Q: What does r²SCAN with a full core hole give for an O atom (neighbours Ga at 1.83 Å (which has 4 O), Ga at 1.88 Å (4 O), Zn at 2.06 Å (4 O); 2.06 Å from the defect) at an O vacancy (charge +2; the missing O was bonded to 3 Ga; nearest metals Ga at 2.1 Å, Ga at 2.1 Å, Ga at 2.6 Å, Ga at 2.8 Å and Zn at 2.9 Å) in a-GaZnO (Ga:Zn = 2:1) (1 eV broadening, energies calibrated against the measured ZnO peak) (remark: such values missed their lab check; a learned potential made the glass)?
A: The oxygen K-edge photoabsorption onset (defined by σ reaching 0.25 Mb) is 532.46 eV, the centre of gravity of the oxygen K-edge X-ray absorption spectrum over 528–548 eV is 538.44 eV, the energy position of peak 1 of 2 in the O K-edge X-ray absorption near-edge structure is 534.1 eV and the O K-edge absorption peak energy (2nd of 2 peaks) is 537.5 eV.

Q: What does DFT-HSE06 give for the C_O–Sc_Hf pair in monoclinic hafnium oxide (#14) (+1 charge state, total spin 1, O site with 3 bonds to Hf averaging 2.08 Å, approximate point group C1) (remark: such values missed their lab check; the ground state is unsure; not corrected for spin contamination)?
A: The ZFS parameter D (spin-spin only) is 16428 MHz and the absolute value of the rhombic ZFS parameter E (spin-spin part) is 168 MHz.

Q: What does HSE06//r²SCAN+rVV10 give for the removal of one surface atom as SiF4(g) on pristine p(2×2)-reconstructed Si0.5Ge0.5(100) slab with tilted dimers after F adsorption at 6.5 per nm² (surface unit cell of 1.23 nm²) (remark: not checked against measurements; a rebuilt layer, which a real surface needn't reach; an upper bound; one random arrangement of the alloy)?
A: The ΔE_removal at the most favorable site found, with any ligands drawn from the surface is 1.55 eV.

Task: estimate the DFT-r2SCAN result for W at the metal/ceramic-type coincidence boundary joining Cu(111) to the Si-terminated (111) face of 3C-SiC (one impurity atom per 0.72 nm², near-coincidence match of 13:9 surface cells, in-plane rotation 13.9°, misfit accommodated by straining SiC -1.4% and -1.4%) (remark: not checked against measurements; an idealized interface, with no sites tried inside the SiC; the conductor would break within itself first).
Answer: solute free-surface segregation energy, Cu fracture surface vs bulk Cu substitutional site (negative if favourable) -0.19 eV